* Li₂BeSi₄C₈ [Imm2]: HSE06, on the structure from r²SCAN electronic permittivity in HSE06 4.18
* B₅C₂ [C2]: r²SCAN+rVV10 energy of formation -0.06 eV per atom
* SrScRhO₄ [Pnma]: DFT (r2SCAN) calculated band gap 1.61 eV
* Ni₃PtSi₄ [P2₁/m]: DFT (r2SCAN) phonon-limited resistivity at 300 K along the best direction 14.04 μΩ cm
* Na₃CaFe₂(PO₄)₃ [C2/m]: r²SCAN+U density 3.46 g/cm³, energy above competing phases 20 meV/atom
* SrPb₄Se₅ [I4/mmm], temperature: 600, bands: hse06, carriers: electrons, doping: 19: strained cells' levels (r²SCAN, without spin-orbit coupling) electrons' deformation potential 2.4 eV
* NiMnIn2O6 [P21/c]: r²SCAN+U volume 10.4 Å³ per atom
* Ti₄Nb₂GaAlH₂(110) surface [I4/mmm]: DFT-PBEsol surface energy 2.09 J/m²